{"compound": "TaC", "space_group": "Fm-3m", "system": "S in an interstitial position (S_i), ground-state configuration, S kicks out C and occupies its site, 1 C + 6 Ta neighbours, host C off lattice sites, μ_S from S2(g)", "method": "RPBE on rescaled r2SCAN geometries", "remark": "not checked against measurements; the small cell strains the interstitial, raising its energy", "E_sol (no ZPE) [eV]": 6.56, "E_sol incl. r2SCAN ZPE [eV]": 6.61}
{"compound": "the aqueous cleavage of the Ge-O bond of GeH(SiH3)2-OH (a cluster model of SiGe) by acid hydrolysis with H3O⁺", "system": "3 further explicit waters, etchant at 1 mol/L, associative path", "method": "PBE0-D3(BJ)/SMD//B3LYP-D4", "remark": "this method missed its lab check; in ωB97M-V/SMD it lies below a neighboring minimum, so is no barrier from that side", "ΔG‡(TS1) vs. separated reactants (Ge–O formation + H transfer, 25 °C) [kJ/mol]": 22.2}
{"compound": "transition state for the gas-phase ligand-exchange reaction SiH2I2 + Al(C2H5)3 → SiH2ICH2CH3 + Al(C2H5)2I", "system": "via the spin-singlet route", "method": "ωB97X-D3(BJ)", "bond-forming Al···I distance [Å]": 2.61, "Mayer bond order between the bond-forming Al and I atoms": 0.65}
{"compound": "V_O–2H complex near the Si4O5N2/Si(001) interface", "system": "at a depth of 1.5 Å in amorphous Si4O5N2 from interface 1", "method": "DFT-r2SCAN", "remark": "one site in one model; this method missed its lab check", "Si-H bond length, charge state 0 [Å]": 1.462, "Si-H stretch harmonic vibrational frequency in the 0 charge state [cm⁻¹]": 2314, "anharmonic silicon-hydrogen stretching wavenumber, charge 0 [cm⁻¹]": 2244, "harmonic Si-D stretch wavenumber at charge state 0 [cm⁻¹]": 1665, "Si-D stretch frequency including anharmonicity, defect charge 0 [cm⁻¹]": 1629}
{"compound": "Mo", "space_group": "Im-3m", "system": "Si-N pair (Si on Mo's site and interstitial N), supercell of 108 sites, d_pair = 2.72 Å, no host neighbors in common, CN(N–Mo) = 5", "method": "DFT-r2SCAN", "remark": "not checked against measurements; the interaction reaches far, so further shells and periodic images may matter", "binding energy Eb (positive values indicate an attractive interaction) [eV]": -0.344}
{"compound": "alpha-Al2O3", "system": "Si-Ga pair (Si_Al–Ga_Al), charge 0, spin 1/2, about C3 symmetry, nucleus: Al with 6 O at 1.83 to 2.00 Å, 3.77 Å from the atom with the most spin, mean of 3 alike", "method": "DFT-HSE06", "remark": "this charge is never the stable one; the sign means little, as η is near 1", "²⁷Al CQ [MHz]": -3.27, "asymmetry parameter of the electric-field-gradient (EFG) tensor": 0.95}
{"compound": "clean (-111) face of HfO2 in the monoclinic phase", "system": "Cl atom (bonded to 2 Hf of the surface) of reacted SiMe2Cl2 (split into C2H6ClSi (on Hf and O) and Cl (on Hf)), surface coverage 0.76 nm⁻²", "method": "r2SCAN ΔSCF on r2SCAN+rVV10 geometries", "remark": "its lab check passed, but had no case like this; other products may be lower", "Cl 2p3/2 core-level binding energy (CLBE, from the surface's pre-adsorption vacuum level, aligned to one measured peak) [eV]": 203.57}
{"compound": "rutile GeO2", "space_group": "P4_2/mnm", "system": "substitutional Sc on the Ge site (Sc_Ge), charge 0, spin 1/2, about Cs symmetry, nucleus: O with 2 Ge at 1.82 to 1.84 Å and 1 Sc at 2.02 Å, 2.86 Å from the atom with the most spin, mean of 2 alike", "method": "r2SCAN on HSE06 geometries", "integrated spin magnetization in the atom's Voronoi volume [electrons]": 0.025}
{"compound": "HfZrO4", "space_group": "P-1", "system": "substitutional Cd on the Hf site (Cd_Hf), alloy with ordered site occupancies", "method": "r2SCAN with HSE06 band edges", "remark": "a further charge may be stable", "max. stable charge state q [e]": 0.00, "lowest stable net charge [e]": -2}
{"compound": "amorphous GaZnO_x (Ga/Zn = 1/5)", "system": "O atom (of a hydroxyl; neighbours Ga at 1.90 Å (which has 4 O), Zn at 2.08 Å (4 O), Zn at 2.26 Å (5 O); H at 1.012 Å; 1.01 Å from the defect) at interstitial H (charge +1; as a hydroxyl; nearest metals Ga at 2.4 Å, Zn at 2.4 Å, Zn at 2.5 Å, Ga at 2.6 Å and Zn at 2.7 Å), broadening = 1 eV, energy calibrated to expt. ZnO peak", "method": "LAK with a full core hole on r2SCAN geometries", "remark": "such values missed their lab check; a learned potential made the glass", "X-ray absorption onset E_onset at the O K edge (0.25 Mb criterion) [eV]": 534.07, "E_centroid (O K-edge XAS, 528–548 eV) [eV]": 539.62, "oxygen K-edge absorption peak energy (1st of 2 peaks) [eV]": 537.8, "energy position of oxygen K-edge XANES peak 2 of 2 [eV]": 539.9}
{"compound": "gaseous Nb((CH3)3CNH)Br4", "method": "ωB97X-D3(BJ)", "net dipole moment [D]": 5.22}
{"compound": "Cu", "space_group": "Fm-3m", "system": "Ni-H pair (Ni on Cu's site and interstitial H), 108-site supercell, 3.14 Å apart, sharing 3 host neighbours, H beside 6 Cu", "method": "DFT-r2SCAN", "local magnetic moment on Ni [Bohr magnetons]": 0.00, "local magnetic moment on H [Bohr magnetons]": 0.00}